Computed values

| Crystal | Symmetry | System | Theory | Remark | Result |
|---|---|---|---|---|---|
| monoclinic HfO2 | P2_1/c, no. 14 | tin incorporated on the hafnium sublattice next to tin incorporated on the hafnium sublattice, charge -1, spin 1/2, about C1 symmetry, nucleus: O with 3 Hf at 2.12 to 2.20 Å and 1 Sn at 2.36 Å, 2.36 Å from the atom with the most spin | PBEsol on HSE06 geometries | this charge is never the stable one; the sign means little, as η is near 1 | ¹⁷O NQCC -0.90 MHz |
| corundum (Al2O3) | - | lanthanum incorporated on the aluminum sublattice next to a vacant oxygen site, charge +1, spin 1/2, about C1 symmetry, nucleus: O with 4 Al at 1.92 to 2.00 Å, 4.25 Å from the atom with the most spin | r2SCAN on HSE06 geometries | - | ¹⁷O NQCC 2.86 MHz; net unpaired spin inside the atomic Voronoi polyhedron 0.023 electrons |